DFT results

At the DFT (PBEsol) level, C1 Cl6 Sr6 Te1 in P4/mmm (in the Ca₆CTeCl₆ lattice) shows a reflectance (589 nm) of 11.16 %, an index of refraction at 589 nm of 1.830, an extinction coefficient at 589 nm of 0.481, an index of refraction at 193 nm of 2.217 and an extinction coefficient at 193 nm of 0.725.
According to DFT (r2SCAN), Pt2Si3 in P63/mmc (+1% uniaxial strain along [11-20], other dimensions held) has a reflectance (589 nm) of 44.83 %, an index of refraction at 589 nm of 2.751, an extinction coefficient at 589 nm of 2.424, an index of refraction at 193 nm of 2.000 and an extinction coefficient at 193 nm of 1.888.